DFT results

When monoclinic Cs3Mo5S10F3 [C2] is calculated with r2SCAN+rVV10, the cell volume per atom is 20.8 Å^3/atom.
When CuTi3S6 [R-3] is calculated with r²SCAN, the cell volume per atom is 17.7 Å^3/atom.